formula	case	method	remark	result
the reaction SiCl2* → SiCl* + Cl* on Mo(111)	-	RPBE//rev-vdW-DF2	further bonds break past the saddle	activation energy from the adsorbed reactant 0.09 eV; Ea,app (from the gas-phase reactant) -2.53 eV
vacant O site near the boundary between non-crystalline HfO2 and non-crystalline In3GaZn2O8	6.0 Å into the amorphous HfO2 from interface 2, total charge +1, reaction: H in the O vacancy → the vacancy + H on a nearby anion	HISS + transition-state theory with a kT/h prefactor	one path at one site in one model; may include a change elsewhere in the stack; not checked against measurements	log10(kf/s⁻¹) with zero-point energy correction at 125 °C -25.0; log10(kf/s⁻¹) with zero-point energy correction at 400 °C -9.3
MgCl2 (10-14)	reaction Mg(hfac)* + Cl* + Hhfac(g) → Mg(hfac)2* + HCl(g) at a top Mg atom (originally bonded to 5 Cl), surface unit cell of 1.56 nm²	HSE06-D3(BJ)//r2SCAN+rVV10	not checked against measurements	reaction energy of the ligand uptake step -0.18 eV
CH2C(O)CHC(CH)O(a) → CH2C(O)CHC(C)O(a) + H(a) on the Ru(0001) facet	-	rev-vdW-DF2	this method missed its lab check	activation energy from the adsorbed reactant 0.45 eV
gas-phase dissociative electron attachment e⁻ + Si(nPr)Cl → Si(nPr)⁻ + Cl	-	PBE0-D3(BJ)//ωB97X-D3(BJ)	not checked against measurements	thermochemical threshold at 0 K 3.52 eV
AlH3Cl* ⟶ AlH2Cl* + H* at the Al-terminated (110) facet of γ-phase TiAl	-	harmonic transition-state theory on rev-vdW-DF2	this method missed its lab check on barriers; a bond is so stretched that an adsorbate may be little more than its pieces	log₁₀ of the forward rate constant kf (s⁻¹) at 200 °C 12.3; log₁₀ of the forward rate constant kf (s⁻¹) at 300 °C 12.4; log₁₀ of the forward rate constant kf (s⁻¹) at 400 °C 12.6; base-10 logarithm of the per-site reverse rate constant in s⁻¹ at 300 °C and unit coverages 9.9
non-crystalline SiO2 with 4.1 surface OH groups per square nanometer	reaction C4H10O3P* + H* → BuPO3H2 at a full inhibitor layer of butylphosphonic acid (bound by BuPO3H2 + OH* → PC4H10O3* + H2O; 3.4 per nm²), 1.45 nm² surface unit cell	HSE06-D3(BJ)//r2SCAN+rVV10	r2SCAN+rVV10 missed its lab check on layers' densities and losses; one patch of a glass that a learned potential made; the slab has a lower form	kinetic barrier 2.26 eV
aqueous cleavage of the Ga-O bond of Ga(OH)2(H2O)-OZn(OH)(H2O)2 (a cluster model of an oxide of In, Ga, Zn or Sn, such as IGZO or ITO) by oxalic acid	3 additional explicit H₂O, etchant at 1 mol L⁻¹, path starting with binding of the new group at the metal center	LC-ωPBE-D3(BJ)/SMD//B3LYP-D4	this method missed its lab check; the vibrations don't confirm a saddle; includes the metal's uptake of water; the metal may hold too few waters; forms with a further bridge, which can be much lower, were left out	activation free energy from the separated reactants to the first transition state (Ga–O bond formation) at 25 °C -13.4 kJ/mol
amorphous In-Ga oxide (In:Ga = 3:1)	O atom (bonded to 2 In and 1 Ga; 3.86 Å from the defect) at an O vacancy holding two H (charge 0; as two H on metals; the missing O was bonded to 1 In and 2 Ga; nearest metals Ga at 1.8 Å, In at 2.2 Å, Ga at 2.5 Å, Ga at 2.9 Å and Ga at 3.5 Å)	HSE06 on r2SCAN geometries	such values missed their lab check; a learned potential made the glass	¹⁷O C_Q 5.09 MHz
InGaZnO4 in the amorphous phase	O atom (bonded to 3 In; 3.30 Å from the defect) at interstitial H (charge -1; as a hydroxyl; nearest metals Zn at 2.4 Å, Zn at 2.5 Å, Zn at 2.6 Å, In at 2.6 Å and Ga at 2.8 Å)	DFT-r2SCAN	not checked against measurements; a learned potential made the glass; it may ionize in a larger cell; metals trap two of the electrons, and in HSE06 such forms are almost never as stable as charge +1; without the cell's charged background, about 0.2 eV higher per unit of positive charge; with the core hole its sign may differ	initial-state O 1s core-level binding energy shift relative to the O average in the defect-free film -0.91 eV; initial-state ΔBE(O 1s) vs. the same atom without the defect -0.03 eV
tetragonal polymorph of ZrO2 (P42/nmc)	+2% biaxial strain relative to the polar phase's (011) plane, lowest-energy orientation for this phase	r2SCAN+rVV10	not checked against measurements	average high-frequency dielectric constant ε∞ 5.02
polar orthorhombic HfO2 (space group 29) with cation-site Ba at 3.12% and compensating O vacancies on 1.56% of the O sublattice	film orientation (111), biaxial strain -3%, alloy model: one Hf31BaO63 SQS, domain state: single, tensor axes: 1 = long axis, 3 = P direction from the fluorite reference	DFT-r2SCAN	not checked against measurements	piezoelectric tensor component e33 -2.03 C/m2; piezoelectric tensor component e31 -1.36 C/m2; piezoelectric tensor component e32 -1.93 C/m2; piezoelectric tensor component e15 -0.16 C/m2; piezoelectric tensor component e24 0.68 C/m2
amorphous HfO2 with 6.7 OH per nm²	reaction O-H* + Hf(OtBu)4 → O-Hf(OtBu)3* + tBuOH (Hf(OtBu)4 = tetrakis(tert-butoxo)hafnium) at a full inhibitor layer of acetylacetone (enol) (bound by Hacac + OH* → C5H7O2* + H2O; 3.3 per nm²), 1.19 nm² cell, gas at 10 Pa	transition-state theory on HSE06-D3(BJ)//r2SCAN+rVV10	not checked against measurements; crowded by its periodic images; from a constrained structure, not a true saddle; one patch of a glass that a learned potential made; the final products' energy is unknown; with estimated vibrations	log10 of the net rate per site in s⁻¹ at 150 °C, ignoring competing reactions -46.6; log10 of the net rate per site in s⁻¹ at 250 °C, ignoring competing reactions -39.3; log10 of the net rate per site in s⁻¹ at 350 °C, ignoring competing reactions -34.3
clean TiN(100) slab	surface Ti atom (bonded to 5 N, and to O of the adsorbate; 0.2 Å above the adsorbate-free surface's top heavy atom; one of 2 alike) beside reacted H2O2 (split into 2 × OH (on Ti)), adsorbed at an areal density of 0.86/nm²	PBEsol ΔSCF on r2SCAN+rVV10 geometries	its lab check passed, but had no case like this; its calibration, in a metal, may not carry over; other products may be lower	Ti 2p3/2 core-electron binding energy (CEBE) from EF on a scale anchored to one measured line 455.47 eV
P63/mmc Al3Ir(11-20) with a flat, clean surface	primitive surface cell	PBEsol + Boltzmann transport	the same calculation in r2SCAN missed its lab check on pure metals	degree of diffuse electron scattering, 1 - p (0 when purely specular) 0.325; ⟨Δρ·d⟩ per surface, average over current directions, thick film 13.29 μΩ cm nm; resistivity size-effect coefficient per surface, Δρ × t, thick-film limit, transport along [1-100] 25.62 μΩ cm nm; resistivity size-effect coefficient per surface, Δρ × t, thick-film limit, transport along [0001] 1.10 μΩ cm nm; pre-relaxation diffuseness 1 - p of electron scattering (0 if perfectly specular) 0.488; thickness-normalised excess resistivity Δρ·d for one surface of a thick film, 100% diffuse scattering 40.90 μΩ cm nm
non-crystalline In–Ga–Zn oxide with [In]:[Ga]:[Zn] = 1:1:2	Zn atom (bonded to 4 O; 2.30 Å from the defect) at interstitial H (charge -1; as a hydroxyl; nearest metals Zn at 2.3 Å, Zn at 2.3 Å, Ga at 2.5 Å, Ga at 2.8 Å and In at 3.0 Å)	LAK on r2SCAN geometries	such values missed their lab check; a learned potential made the glass; metals trap two of the electrons, and in HSE06 such forms are almost never as stable as charge +1	⁶⁷Zn NMR quadrupolar coupling parameter C_Q 18.4 MHz